{"compound": "PbBr2", "space_group": "Pnma, orthorhombic", "system": "+2% [100] uniaxial strain", "method": "HSE06@PBE", "calculated Eg^dir [eV]": 3.378}
{"compound": "Ag3CuI4", "space_group": "P-43m, cubic", "system": "+2.4% equibiaxial strain in (110)", "method": "DFT (PBE)", "calculated Eg^dir [eV]": 1.033}